First-principles data

Q: What does HSE06 ΔSCF on r²SCAN+rVV10 geometries give for a Si atom (in Cl5Si2; bonded to 2 Cl and Si, and to 2 O of the surface) of the adsorbed product of the step O-H* + Si2Cl6 → O-Si(SiCl3)Cl2* + HCl (SiCl3 = trichlorosilyl) on hydroxylated bixbyite In2O3(111), with 3.4 bridging OH per nm² (coverage 0.56 per nm²) (remark: its lab check passed, but had no case like this; the product may have lower forms)?
A: The Si 2p3/2 binding energy (referenced to the vacuum level of the adsorbate-free surface, calibrated to one measured line) is 106.71 eV.

Task: estimate the optB88-vdW//rev-vdW-DF2 result for the reaction CH2NH* → CH2N* + H* on Al-terminated D023-ZrAl3(110) (remark: the same calculation in rev-vdW-DF2 missed its lab check).
Answer: forward activation barrier from the adsorbed reactant 1.11 eV and transition-state energy relative to the gas-phase reactant -0.72 eV

Task: estimate the r²SCAN+rVV10 result for the etch step (*Ge)2(*GeH)GeBr + HBr(g) → (*Ge)2GeBr2 + *GeH2 (HBr breaking the Ge-Ge dimer bond) on Ge(100)-(2×1), with one H on each dimer atom (1.28 nm² cell).
Answer: vibrational zero-point correction to ΔE‡ with respect to the pre-reaction adsorption complex -0.07 eV, transition-state ZPVE relative to that of the separated reactants -0.04 eV, zero-point energy correction to the adsorption energy prior to reaction 0.03 eV and ΔZPE_rxn (separated reactants → product) 0.05 eV

Task: estimate the r²SCAN on HSE06 geometries result for Hf$_\text{Al}$-Zr$_\text{Al}$ in wurtzite AlN in P6$_{3}$mc (charge 0, spin 1, about Cs symmetry, nucleus: Zr with 5 N at 2.09 to 2.79 Å, part of the defect and with the most spin) (remark: hardly checked against measurements for such a metal; the ground state is unsure; much of the isotropic part may be the PAW potential's error; the isotropic part is numerically unsure by about 3 MHz; the orbital term is left out, and may be large; the isotropic part lacks core polarization; in a test radical the isotropic part was over 25% off the all-electron value).
Answer: isotropic component of the ⁹¹Zr hyperfine tensor -3.88 MHz

Task: estimate the rev-vdW-DF2 result for H$_{2}$ on Rh(111) with 1.9 hfac nm⁻² preadsorbed (1.57 nm² cell, hfac: hexafluoroacetylacetonate).
Answer: Bader charge on the adsorbate (net) 0.06 e, adsorbate-induced work function change -0.06 eV and wavenumber of the stiffest harmonic adsorbate mode 2416 1/cm

Task: estimate the LAK ΔSCF on r²SCAN geometries result for an O atom (of a hydroxyl; neighbours Zn at 2.09 Å (which has 4 O), In at 2.19 Å (6 O), In at 2.34 Å (6 O); H at 0.986 Å; 0.99 Å from the defect) at interstitial H (charge +1; as a hydroxyl; nearest metals Zn at 2.4 Å, Zn at 2.4 Å, Zn at 2.6 Å, In at 2.6 Å and In at 2.9 Å) in amorphous ternary oxide containing indium and zinc in a mole ratio of 1 to 3 (remark: a learned potential made the glass; without the cell's charged background, about 0.2 eV higher per unit of positive charge).
Answer: O 1s binding energy relative to the average for oxygen in the defect-free film 2.02 eV

Q: What does harmonic transition-state theory on r²SCAN+rVV10//rev-vdW-DF2 give for the reaction Ni(CH2CHCH2)(Cp)* → Ni(CH2CCH2)(Cp)* + H* on Si-terminated NiSi2(111) precovered with 5.2 I per nm² (surface cell area 1.15 nm²) (remark: the same calculation in rev-vdW-DF2 missed its lab check on clean surfaces' barriers; any barrier to entering the layer is left out; may be too fast, as any rise to the separated fragments isn't counted)?
A: The log10 of the reactive sticking coefficient at 300 °C, neglecting site blocking by the layer is -2.9.

Q: What does DFT (r2SCAN) give for P$_\text{i}$ in Ni$_{3}$Al in Pm$\bar{3}$m (PH$_{3}$/H$_{2}$ atmosphere at 1 bar per gas, in the absence of compound formation) (remark: not checked against measurements; run without spin, though r2SCAN would give the crystal moments)?
A: The log10 of the equilibrium concentration of dissolved P in atoms per host atom at 100 °C is -5.4, the log10 of the equilibrium concentration of dissolved P in atoms per host atom at 400 °C is -3.1 and the log10 of the equilibrium concentration of dissolved P in atoms per host atom at 800 °C is -2.0.

Q: What does harmonic transition-state theory on RPBE//rev-vdW-DF2 give for the reaction Ru(Me-amd)2(CO)2* → Ru(Me-amd)2(CO)* + CO* on Al-terminated RuAl(100) precovered with 13.6 H per nm² (1.61 nm² cell, Me-amd: N,N'-dimethylacetamidinate) (remark: the barrier may be far too high, as the path may not begin at the reactant's lowest pose; the saddle is mainly another motion than the bond's breaking; may be too fast, as any rise to the separated fragments isn't counted)?
A: The log10 k$_{f}$(200 °C) in s⁻¹ is -4.1, the log10 k$_{f}$(300 °C) in s⁻¹ is -1.2, the log10 k$_{f}$(400 °C) in s⁻¹ is 0.9 and the log10 of the reactive sticking coefficient at 300 °C, neglecting site blocking by the layer is -16.5.

Q: What does RPBE//r²SCAN+rVV10 give for the removal of one surface atom as Ag(g) on Ag(111) slab, initially bare, with S surface coverage of 4.6 atoms per square nanometre (0.86 nm² surface cell) (remark: not checked against measurements; a rebuilt layer, which a real surface needn't reach; an upper bound)?
A: The E$_{removal}$ (easiest site found, any ligands from the surface) is 2.08 eV.

Task: estimate the r²SCAN+rVV10 result for the band of the Si-O stretch of OH bonded to Si (mixed with the bend of OH bonded to Si; motion of the slab's own bonds; the lower in wavenumber of 2 such; one mode per cell) at the reacting site after the step O-H* + SiCl4 → O-SiCl3* + HCl on SiO$_{2}$ (amorphous, surface OH: 4.1 nm⁻²) (cell area 1.5 nm²) (remark: one small patch, and a learned potential made the glass; the product may have lower forms).
Answer: mean bond distance of the stretching bonds 1.630 Å, axial component of the bond's Cartesian interatomic force constant 26.0 eV/Å² and assigned motion's contribution to the vibrational band 48 %

Q: What does DFT-PBEsol give for the band of the C-C stretch of CH3 bonded to C (one mode per cell) at the reacting site after the step O-H* + ZnEt2 → O-ZnEt* + C2H6 on hydroxylated monoclinic HfO2(-111), with 2.3 terminal OH and 2.3 bridging OH per nm² (1.3 nm² cell) (remark: not checked against measurements; the product may have lower forms)?
A: The IR intensity per cell with the field normal to the surface is 0.0 km/mol.

Task: estimate the r²SCAN on r²SCAN+rVV10 geometries result for intact adsorbed AlHMe2 on Cl-terminated Si(100)-(2×1) (one Cl per dimer atom) (θ = 0.85 nm⁻²) (remark: at best metastable, as a reacted form is lower).
Answer: E$_{vac}$(with adsorbate) − E$_{vac}$(without adsorbate) -0.01 eV

Task: estimate the r²SCAN+rVV10 result for a free-standing (101) film of 4 cation layers cut from polar orthorhombic (Pca21) Hf0.5Zr0.5O2 (polar axis c, Hf and Zr in alternate planes, with 1 × (OH⁻ added on the positive face and H⁺ added on the negative face) per 37 Å² cell) (remark: not checked against measurements; the bare film is only metastable; sensitive to the arrangement of H).
Answer: ΔIP vs. bare film (bulk VBM reference, mean of both surfaces) 0.08 eV

Q: What does r²SCAN ΔSCF on r²SCAN+rVV10 geometries give for an I atom (in H2ISi; bonded to Si, and to Ga of the surface) of reacted SiH2I2 (split into H2ISi (on Ga and N) and I (on Ga)) on bare GaN(10-10) (coverage 1.01 per nm²) (remark: not checked against measurements; other products may be lower)?
A: The I 3d5/2 XPS chemical shift referenced to the I atom bonded to Si in the free SiH$_{2}$I$_{2}$ molecule is -1.11 eV, the I 3d5/2 CLS in the initial-state approximation, relative to I bonded to Si in isolated SiH$_{2}$I$_{2}$ molecules is 0.55 eV and the core-hole screening part of the I 3d5/2 CLS relative to I bonded to Si in an isolated SiH$_{2}$I$_{2}$ molecule is -1.66 eV.

Task: estimate the DFT (r2SCAN) result for cleavage through a sheet of Fe on Ru sites in the (0001) plane of Ru in P63/mmc (3.95 Fe per nm² or 1 per 4 primitive cells of the plane, neutral cell, cut between atomic planes 2.13 Å apart).
Answer: rigid-body separation energy E$_{sep}$ at a crack opening of 2.2 Å 5.070 J/m2 and unrelaxed cleavage energy at full separation 5.571 J/m2

Q: What does DFT (r2SCAN) give for a Ga atom (with a share of the trapped electrons; neighbours O at 1.89, 1.93 and 1.93 Å; nearest metal Zn at 2.51 Å; 1.71 Å from the defect) at an O vacancy (charge 0; the missing O was bonded to 1 Ga and 3 Zn; nearest metals Zn at 1.6 Å, Ga at 1.7 Å, Zn at 2.3 Å, Zn at 2.5 Å and In at 3.2 Å) in amorphous indium gallium zinc oxide with an atomic ratio of In:Ga:Zn = 3:2:1 (remark: a learned potential made the glass)?
A: The number of s electrons gained within the atom's sphere on introducing the defect is 0.11.

Task: estimate the LC-ωPBE-D3(BJ)/SMD//B3LYP-D4 result for neutral Si–N hydrolysis of SiF$_{3}$-NHSiH$_{3}$ (Si3N4 cluster model) in water (6 additional explicit water molecules, pure water, associative pathway, not the lowest one found) (remark: this method missed its lab check; rough, as a constrained structure stands in for a saddle; ωB97M-V's Si-N barriers are far below those from measured etch rates).
Answer: ΔG‡ at 25 °C (maximum rise in G from the reactants or any prior minimum) 29.2 kJ/mol

Q: What does HSE06 on r²SCAN geometries give for chlorine-doped rutile GeO$_{2}$ (P42/mnm), 3.12% O-site substitution, 2.2×10²¹ cm⁻³ (neutral dopants in a periodic supercell, undoped r2SCAN lattice parameters, without SOC) (remark: this method missed its lab check)?
A: The absorption-edge blueshift of the pristine host in the rigid-band approximation (RBA) at equivalent electron doping is 1.897 eV, the optical mass m$_{opt}$ of the unperturbed host bands filled to the same electron concentration is 0.531 m0 and the unscreened plasma energy of the undoped host in the rigid-band approximation at the same electron concentration is 2.41 eV.

Q: What does DFT (r2SCAN) give for S added to a threefold-coordinated C atom (bonded to three Si) near the interface of SiO$_{2}$ with the polar surfaces of 4H-SiC (depth 1.0 Å in the 4H-SiC, SiO$_{2}$ on C-face (000$\bar{1}$), interface 2) (remark: one site in one model; shallow levels aren't counted; a lower structure may be missing)?
A: The favoured charge state with the Fermi energy at the 4H-SiC VBM is 1 e and the defect charge state with the Fermi level at the conduction band edge of 4H-SiC is -1 e.

Q: What does rev-vdW-DF2//r²SCAN+rVV10 give for SiMe3(OH) adsorbed on bare monoclinic ZrO2(-111) (coverage 0.75 per nm², reacted: split into SiC3H9O (on Zr) and H (on O), 1 O-H bond opened) (remark: not checked against measurements; other products may be lower)?
A: The ΔE$_{ads}$, reactive, from the gas phase (exothermic < 0) is -1.81 eV.

Q: What does BEEF-vdW on rev-vdW-DF2 geometries give for an ordered monolayer of the alkyne C12H5F17 (R-C≡CH → RCC* + ½ H2, R = 1H,1H,2H,2H-perfluorodecyl) on clean Co(0001) (packing density 2.72 molecules/nm², 1 per supercell) (remark: this kind of calculation missed its lab check; such changes were mostly too negative)?
A: The work function shift relative to the uncoated surface is 0.48 eV.

Q: What does ωB97M-V/SMD//B3LYP-D4 give for the third intermediate in the aqueous cleavage of the Si-O bond of Si(OSi(OH)3)F2-OSi(OH)3 (a cluster model of SiO2) by acid hydrolysis with H3O⁺ (3 further explicit waters, etchant at 1 mol/L, associative path; at this point: adduct)?
A: The Wiberg bond index (WBI) for the Si-O bond to the departing group is 0.33, the intrinsic atomic orbital partial charge on the central silicon atom is 2.01 e and the intrinsic atomic orbital (IAO) charge of the departing oxygen is -0.85 e.

Task: estimate the ωB97M-V/SMD//B3LYP-D4 result for the aqueous cleavage of the Si-O bond of Si(OH)3-OB(OH)3⁻ (a cluster model of borosilicate glass) by two HF (3 additional explicit water molecules, 1 M preassociated etchant, associative pathway) (remark: this method missed its lab check).
Answer: Gibbs energy change ΔG for forming the prereaction complex from the separated reactants at 25 °C -17.3 kJ/mol, Gibbs energy of activation Δ‡G for TS1 measured from the isolated reactants (formation of the Si-F bond, 25 °C) 26.6 kJ/mol, relative free energy ΔG of the adduct IM1 at 25 °C (separated reactants taken as zero) 19.8 kJ/mol, TS2 free energy referenced to the free reactants (H-transfer step, T = 25 °C) 39.2 kJ/mol, free energy of intermediate 2 (an adduct) with respect to the isolated reactants at 25 °C -3.2 kJ/mol and G$_{rel}$ of the 3rd TS (Si-O bond-breaking step, T = 25 °C, zero at isolated reactants) 7.8 kJ/mol

Q: What does r²SCAN molecular dynamics give for one impact of a neutral 25 eV Ar atom on F-exchanged β-Si$_{3}$N$_{4}$(0001) (6.0 NH$_{2}$ and 6.0 NH per nm², 4.0 NH$_{2}$→F exchanges per nm²) (perpendicular impact, aimed 1.43 Å laterally from a F atom lying 0.2 Å beneath the top and 1.64 Å from a H atom 0.8 Å beneath the top, 0 K slab) (remark: one trajectory, not a mean)?
A: The final kinetic energy E$_{k}$ of the atoms left behind after a 299 fs simulation is 5.06 eV, the potential-energy increase ΔE$_{p}$ in the final frame, at 299 fs is 6.01 eV and the energy lost to the surrounding solid (modeled as damping) by the end of the simulation at 299 fs is 11.64 eV.

Task: estimate the LDA on r²SCAN+rVV10 geometries result for a (0001)-cut slab of B4 (wurtzite, P63mc) GaN with 7 cationic layers and vacuum on both sides (2×2 cell, 3 OH⁻ on the positive face and 3 H⁺ on the negative face, 1 Al substituting Ga per 35 Å² cell, dopants in the outermost cation layer of the positive face) (remark: not checked against measurements; sensitive to the arrangement of H).
Answer: doping-induced shift of the vacuum level at the positive polar face relative to that at the negative polar face -0.05 eV

Q: What does ωB97M-V//ωB97X-D3(BJ) give for the gas-phase dissociation P(NMe2)3⁺ → P(NMe2)2 + NMe2⁺ (rearranged) (remark: not checked against measurements)?
A: The energy change on dissociation at 0 K is 1.93 eV.

Task: estimate the harmonic transition-state theory on r²SCAN+rVV10//rev-vdW-DF2 result for the reaction Ir(MeCp)(cod)* → Ir(cod)* + (MeCp)* on Ir(211) (cod: 1,5-cyclooctadiene) (remark: the same calculation in rev-vdW-DF2 missed its lab check on barriers; an adsorbate's ring lies on the surface, and has nearly left its metal).
Answer: log10 k$_{f}$(200 °C) in s⁻¹ 10.5, log10 k$_{f}$(300 °C) in s⁻¹ 10.9 and log10 k$_{f}$(400 °C) in s⁻¹ 11.2

Task: estimate the HSE06 on r²SCAN geometries result for a Zn atom (neighbours O at 1.98, 1.99 and 2.01 Å; H at 1.61 Å; nearest metal Zn at 2.92 Å; 1.61 Å from the defect) at interstitial H (charge -1; as H on metal; nearest metals Zn at 1.6 Å, In at 2.0 Å, In at 2.7 Å, Zn at 2.7 Å and Zn at 2.8 Å) in amorphous In-Zn oxide (In:Zn = 1:1) (remark: such values missed their lab check; a learned potential made the glass; usually not the lowest form at this charge; includes a lasting rearrangement of the glass).
Answer: electric quadrupole interaction constant C_Q(⁶⁷Zn) -13.7 MHz and electric field gradient asymmetry parameter 0.69

Q: What does HSE06 on r²SCAN geometries give for an O atom (bonded to 3 In; 3.30 Å from the defect) at interstitial H (charge +1; as a hydroxyl; nearest metals In at 2.7 Å, Zn at 2.7 Å, In at 2.8 Å, In at 2.9 Å and In at 3.2 Å) in amorphous ternary oxide containing indium and zinc in a mole ratio of 5 to 1 (remark: such values missed their lab check; a learned potential made the glass; includes a lasting rearrangement of the glass)?
A: The ¹⁷O quadrupole coupling C_Q (eQV_zz/h) is 5.11 MHz.

Q: What does hybrid DFT (HSE06) give for Cu$_\text{Ti}$ in anatase TiO$_{2}$ in I4$_{1}$/amd (total spin moment of 3 μB in the 0 charge state and 2 μB in the -1 charge state) (remark: the same atoms are lower as another defect; such energies were too low in their lab check)?
A: The vertical emission energy for radiative capture of an electron by the defect in charge state 0 is 1.76 eV.

Task: estimate the HSE06 ΔSCF result for a Ga atom (bonded to 3 N at 1.93 to 1.94 Å; 2.0 Å from the defect's centre; 4.2 Å into the GaN from the interface at the N face (000-1) of GaN) at an N vacancy (charge +1; 3.6 Å into the GaN from the interface at the N face (000-1) of GaN) in a stack of Al$_{0.25}$Ga$_{0.75}$N coherently grown on (0001)-oriented GaN (remark: atoms' shifts narrowly missed their lab check; one small model of the interface; the alloy is an ordered stand-in).
Answer: Ga 2p BE shift vs. the same atom without the defect 0.61 eV